First-principles data

We ran rVV10 on Sn2CdS3 (space group Cmmm, orthorhombic) (Cmmm order) (remark: doubtful: it includes the strain energy of another functional's geometry) and found that its energy relative to the I4/mmm order is 7.201 meV/atom. We ran MACE-MPA-0 (machine-learned potential) on Ti6MoCu (space group Pmmm, orthorhombic) and found that its energy relative to the I4/mmm order is 7.206 meV/atom. When Zr6MnAu (space group Cmmm) is calculated with MACE-MPA-0 (machine-learned potential), the energy relative to the I4/mmm order is -12.38 meV/atom. We ran PET-OMat-S (machine-learned potential) on Y6Au4AlGa (space group Cmmm) and found that its energy relative to the I4/mmm order is -1.850 meV/atom. We ran WC on FeIr2Al4 (space group P4/mmm, tetragonal) (remark: doubtful: it includes the strain energy of another functional's geometry) and found that its energy relative to the I4/mmm order is -16.91 meV/atom. When Ti2Ag (space group Cmmm, orthorhombic) is calculated with HSE06 (remark: doubtful: it includes the strain energy of another functional's geometry), the energy relative to the I4/mmm order is 134.0 meV/atom. When Li3UO4 (space group P2/c, monoclinic) is calculated with PBEsol0 (remark: doubtful: it includes the strain energy of another functional's geometry), the energy relative to the I4/mmm order is 62.58 meV/atom. We ran PET-OMat-S (machine-learned potential) on Pb2CdSnTe4 (space group F222, orthorhombic) and found that its energy relative to the I4/mmm order is -6.435 meV/atom. We ran MS-B86bl on NbW5Mo2 (space group P42/mmc, tetragonal) (remark: doubtful: it includes the strain energy of another functional's geometry) and found that its energy relative to the I4/mmm order is 2.338 meV/atom. When Sc4CSeS2 (space group F222) is calculated with HSE06 (remark: doubtful: it includes the strain energy of another functional's geometry), the energy relative to the I4/mmm order is 17.78 meV/atom. When Au2Cu (space group Fmmm, orthorhombic) (I4mm order) is calculated with EAM (force field), the energy relative to the I4/mmm order is 0.000 meV/atom. We ran r2SCAN on Cs2NaLaBr2Cl4 (space group P4/mmm, tetragonal) (P4/mmm order with 33% unlike pairs) (remark: doubtful: it includes the strain energy of another functional's geometry) and found that its energy relative to the I4/mmm order is 51.82 meV/atom. We ran OFR2 on Ti2TaMo5 (space group P4/mmm, tetragonal) (remark: doubtful: it includes the strain energy of another functional's geometry) and found that its energy relative to the I4/mmm order is -1.647 meV/atom. When Fe5CoRh2 (space group P4/mmm, tetragonal) is calculated with HSE06 (remark: doubtful: it includes the strain energy of another functional's geometry), the energy relative to the I4/mmm order is -0.828 meV/atom. When NiAu2 (space group Cmcm, orthorhombic) is calculated with PBEsol (remark: doubtful: two programs disagree under PBEsol), the energy relative to the I4/mmm order is 27.47 meV/atom. We ran r2SCANh on Ca4BiTe2Br (space group Cmme) (remark: doubtful: it includes the strain energy of another functional's geometry) and found that its energy relative to the I4/mmm order is 18.17 meV/atom.